DFT results

formula  symmetry  case  method  remark  result
Ag4Ni5CoRh2  P1, no. 1  -  PBEsol  -  N(E) within ~0.4 eV of EF 1.260 states/eV per atom; spin polarisation near the Fermi level -46.53 %; largest single-site spin moment (m_max) 1.900 Bohr magnetons
Ta2FeO6 (010) surface  C2/m, no. 12  5.6 Å thin film  MACE-MPA-0 (machine-learned potential)  -  specific surface energy 0.9 J m-2
PtSi2  Fm-3m, no. 225  -  PBEsol  -  N(E) within ~0.4 eV of EF 0.330 states/eV per atom
Al3AuPt2Zr3  P31m, no. 157  substitutional nickel on the platinum site, 1 of 6 replaced  optB88-vdW  -  N(E) within ~0.4 eV of EF 0.558 states/eV per atom
Mo2WTa3  P4/mmm, no. 123  -  rev-vdW-DF2  -  N(E) within ~0.2 eV of EF 0.698 states/eV per atom
Fe3MnSi8  P4/mmm, no. 123  substitutional arsenic on the silicon site (site 1 of 4), x_As = 12.5%  PBEsol+DMFT  -  maximum dynamically screened moment of a d shell in the paramagnetic state 0.336 Bohr magnetons; largest instantaneous d-electron local moment 1.810 Bohr magnetons
Co7Hf4Ge3Si3  R3m, no. 160  neutral cobalt antisite on the germanium site, calculated in a cell of 34 atoms  r²SCAN  doubtful: the cells may be in different spin or electronic states, so their differences needn't come from the stated change  N(E) within ~0.4 eV of EF 0.273 states/eV per atom
AgAu2RhSc4 (11-20) surface  R-3m, no. 166  9.4 Å thin film  r²SCAN  -  specific surface energy 1.2 J m-2
IrHgCl6  C2, no. 5  nanosheet, 2-layer  vdW-DF-cx  doubtful  energy of cleavage 0.3 J m-2
Rh3Pu (111) surface  Pm-3m, no. 221  6.8 Å thin film  r²SCAN  -  workfunction 3.9 eV
ZnLu2O4  C2/m, no. 12  substitutional zirconium on the lutetium site (site 2 of 2), 1 of 8 replaced  r²SCAN  doubtful: it includes the strain energy of another functional's geometry  substitution energy E_sub 0.9 eV
Pt2Fe  -  slab model of the (10-10) surface, approximately 13 Å thick, with Cr on the outermost Fe sites  HSE06  -  N(E) within ~0.2 eV of EF 0.430 states/eV per atom; spin polarisation near the Fermi level -23.49 %; largest single-site spin moment (m_max) 3.690 Bohr magnetons
ZnHgBe2Se4 (010) surface  Cm, no. 8  3.9 Å thin film  r²SCAN  -  calculated energy band gap 2.9 eV
Al4Ta2Sc  I4/mmm, no. 139  substitutional tungsten on the scandium site, 1 of 4 replaced  r2SCAN+rVV10  -  N(E) within ~0.4 eV of EF 0.414 states/eV per atom
RhRb2F6 (11-20) surface  P-3m1, no. 164  8.8 Å thin film  r2SCAN+D3(BJ)  -  magnetization M 0.1 μB per atom
Ti5Se4  I4/m, no. 87  substitutional cerium on the titanium site (12-fold site), 1 of 15 replaced  PBEsol  -  N(E) within ~0.4 eV of EF 0.751 states/eV per atom